formula & space group & system & theory & result \\
\hline
Sc2Ru4GaAl & P4/mmm & neutral Ga-on-Al antisite, 32-atom cell & PBEsol & density of states within about 0.4 eV of the Fermi energy 0.997 states/eV per atom \\
CaCu2O3 & Pmmn & Nb substituting for Ca, 1 in 8 & r2SCAN & density of states within about 0.4 eV of the Fermi energy 0.335 states/eV per atom \\
BaLa4FeCu4O13 & P4/m & - & r²SCAN+rVV10 & density of states within about 0.4 eV of the Fermi energy 0.155 states/eV per atom; spin polarization around the Fermi energy -3.98 %; largest atomic spin magnetic moment 3.804 Bohr magnetons \\
WTiC2 & Pmm2 & - & HSE06 & density of states within about 0.4 eV of the Fermi energy 0.475 states/eV per atom \\
TiMoTe4 & P-3m1 & iodine on the tellurium site (site 1 of 4), 1 of 24 replaced & rev-vdW-DF2 & density of states within about 0.4 eV of the Fermi energy 0.434 states/eV per atom \\
Co5Ni3 & Cmmm & - & PBEsol & density of states within about 0.4 eV of the Fermi energy 1.117 states/eV per atom; spin polarization around the Fermi energy -65.99 %; largest atomic spin magnetic moment 1.665 Bohr magnetons \\
HfCo4Ag & F-43m & lead on the silver site, 1 of 4 replaced & r2SCAN & density of states within about 0.4 eV of the Fermi energy 0.834 states/eV per atom; spin polarization around the Fermi energy -51.95 %; net magnetic moment of the simulation cell (spin only) 23.9 Bohr magnetons; largest atomic spin magnetic moment 1.774 Bohr magnetons \\
Sc2PdAg & Fm-3m & neutral vacancy on the silver sublattice, 32-atom simulation cell & optB88-vdW & density of states within about 0.4 eV of the Fermi energy 0.914 states/eV per atom \\